Calculated properties

1. V_O + 1H defect complex in low-density a-InGaZnO4, ρ = 5.24 g cm⁻³, EF at the conduction band edge, referenced to half the total energies of O2 and H2: HISS (remark: a learned potential made the glass; not checked against measurements) SD of E_form over sites (charge state +1) 0.33 eV